Calculated properties

Calculations on FeZn6 in Fm-3m (spins ferromagnetic) with MS-B86bl (remark: doubtful) yield a degree of spin polarisation around E_F of 15.22 %. With DFT-r2SCAN, we obtain for AlIn2YAs4 in #139 a ρ_calc of 5.943 g/cc, a mean NN distance of 2.695 Å, a unit-cell edge length a of 5.702 Å, a lattice parameter c of 11.09 Å and an average As-site bond length (first coordination sphere) of 2.784 Å.